Computed values

| compound | space group | method | remark | ΔH_mix relative to HfSTe (P2/m) and HfSeTe (P2/m) [meV/atom] |
|---|---|---|---|---|
| monoclinic Hf4SeS3Te4 | Cm | HSE06+D3(BJ) | doubtful: it includes the strain energy of another functional's geometry | 1.827 |